Q: What does r2SCAN+rVV10 give for Na2InPb [P4/mmm]?
A: The net moment is 0.00 μB per atom.

Q: What does DFT-r2SCAN give for K₃AlBiAs [#26]?
A: The net moment is 0.00 μB per atom.

Task: estimate the DFT-r2SCAN result for Be9N [R-3m].
Answer: net moment 0.00 μB per atom

Q: What does DFT-r2SCAN give for Cs₂VOCl₅ [#107]?
A: The net moment is 0.00 μB per atom.

Q: What does HSE06+D3 give for AgGe₂P₃ [#44]?
A: The net moment is 0.00 μB per atom.

Task: estimate the DFT-r2SCAN result for CeIrSb [#186].
Answer: net moment 0.00 μB per atom

Q: What does DFT-r2SCAN give for Pa₂Ru₃Ga [#194]?
A: The net moment is 0.00 μB per atom.

Q: What does r2SCAN+rVV10 give for Cs2NaCeCl6 [Fm-3m] (remark: the magnetic order is undecided)?
A: The net moment is 0.10 μB per atom.

Q: What does r2SCAN+rVV10 give for CsLiPb₂Te₃ [#160]?
A: The net moment is 0.00 μB per atom.

Task: estimate the DFT-r2SCAN result for Rb₂TeO₃ [#147].
Answer: net moment 0.00 μB per atom

Task: estimate the DFT-r2SCAN result for CeThSb₂N₂ [#99].
Answer: net moment 0.00 μB per atom

Task: estimate the DFT-r2SCAN result for Sr₂NBr [#166].
Answer: net moment 0.00 μB per atom

Q: What does DFT-r2SCAN give for KAlWO₅ [#11]?
A: The net moment is 0.00 μB per atom.

Task: estimate the DFT-r2SCAN result for NaScF₄ [#88].
Answer: net moment 0.00 μB per atom

Task: estimate the DFT-r2SCAN result for LaPt₂Be₂C [#139].
Answer: net moment 0.00 μB per atom

Task: estimate the DFT-r2SCAN result for SnGe₂O₅ [#2].
Answer: net moment 0.00 μB per atom

Task: estimate the DFT-r2SCAN result for Li2PNS2 [Cmc21].
Answer: net moment 0.00 μB per atom

Q: What does DFT-r2SCAN give for Nb₂MoO₃ [#123]?
A: The net moment is 0.00 μB per atom.

Q: What does DFT-r2SCAN give for LiIrPtAl [#216]?
A: The net moment is 0.00 μB per atom.

Task: estimate the DFT-r2SCAN result for Fe₃CuN [#221].
Answer: net moment 1.60 μB per atom

Q: What does r2SCAN+D4 give for Li3ICl6 [P-1]?
A: The net moment is 0.00 μB per atom.

Task: estimate the r2SCAN+rVV10 result for LaN [#160].
Answer: net moment 0.00 μB per atom

Q: What does DFT-r2SCAN give for Li₂TlLuO₄ [#26]?
A: The net moment is 0.00 μB per atom.

Q: What does r2SCAN+rVV10 give for Cd₃Sb₂Se₆ [#217]?
A: The net moment is 0.00 μB per atom.

Task: estimate the r2SCAN+rVV10 result for CaBeC [#14].
Answer: net moment 0.00 μB per atom

Task: estimate the DFT-PBEsol result for BaSrNb₂O₆ [#225].
Answer: net moment 0.00 μB per atom

Q: What does DFT-r2SCAN give for Zr₃O [#182]?
A: The net moment is 0.00 μB per atom.

Q: What does rev-vdW-DF2 give for NaSrN [#129]?
A: The net moment is 0.00 μB per atom.

Task: estimate the DFT-r2SCAN result for LiCoAs [#62].
Answer: net moment 0.00 μB per atom

Task: estimate the DFT-r2SCAN result for YMg₂SbO₆ [#146].
Answer: net moment 0.00 μB per atom

Q: What does DFT-r2SCAN give for LuCo₂B₂ [#139]?
A: The net moment is 0.00 μB per atom.

Task: estimate the r2SCAN+rVV10 result for Cs₄Cu₃Cd₅Sb₁₅ [#146].
Answer: net moment 0.00 μB per atom